Calculated properties

Within GGA-PBE, CsPbF2I (Pmmm) is found to have a calculated band gap of 2.9 eV.

dolomite-type MgCdC2O6 (R-3) was studied in PBEsol+U, where its calculated band gap equals 3.7 eV.

Within GW (G0W0@PBEsol), the hafnium tin oxide HfSnO4 (Cmmm) (ε_[100] = +2.4%, uniaxial) is found to have a calculated band gap of 3.8 eV.

the cadmium scandium oxide CdSc2O4 (Fd-3m) was studied in r²SCAN, where its calculated band gap equals 3.3 eV.

Within PBE+D3(BJ), the magnesium cadmium zinc telluride MgCdZn2Te4 (Cm) ((001) in-plane biaxial strain of +0.75%) is found to have a calculated band gap of 1.4 eV.

Within PBE0, the cadmium zinc telluride Cd2ZnTe3 (Imm2) is found to have a calculated band gap of 2.4 eV.

intermetallic MgGdIr4 (F-43m) was studied in GGA-PBEsol, where its calculated band gap equals 0.0 eV.

Within PBE0, LiSrHfBiO6 (F-43m) is found to have a calculated band gap of 4.0 eV.